r2SCAN+rVV10 gives the (1-11) surface of SiPF7 [P1] a surface energy σ of 0.12 J m⁻².
r2SCAN+rVV10 predicts that F$_{12}$S$_2$Si [P-3] has a volume per atom of 13.5 A^3/atom.